Simulation summary

ωB97X-D3(BJ) gives the reactant complex (RC) of the oxidative addition CuCl(g) + HI(g) → CuHClI(g) (singlet state) a I-H distance (bond that the reaction breaks) of 1.61 Å, a I-H Mayer bond order (bond that the reaction breaks) of 0.96, a Cu-I distance (bond that the reaction forms) of 2.46 Å, a Cu-I Mayer bond order (bond that the reaction forms) of 0.63, a Cu-H distance (bond that the reaction forms) of 3.09 Å and a Cu-H Mayer bond order (bond that the reaction forms) of 0.00.